Q: What does HSE06-D3(BJ)//r²SCAN+rVV10 with a CCSD(T) cluster correction give for the etch step (*O)SiF3 + HF(g) → *OH + SiF4(g) (HF breaking the last Si-O back bond, with a neighbouring group of the surface as the proton's relay; once the site has reacted with 2 HF) on amorphous SiO2 surface with 1.4 free OH/nm² (Si site with initial Si-F bond lengths of 1.56, 1.57 and 1.58 Å and Si-O of 1.59 Å, cleavage of the 1.59 Å bond, 1.45 nm² surface cell) (remark: r2SCAN+rVV10 missed its lab check on barriers; a higher saddle may lie on the way; one patch of a glass that a learned potential made; one site of one small amorphous model; the saddle covers only a later part of the step; the surface is metastable, as it has a lower form)?
A: The E(TS) − E(adsorbed reactants) is 2.00 eV and the E_TS (relative to separated reactants) is 1.61 eV.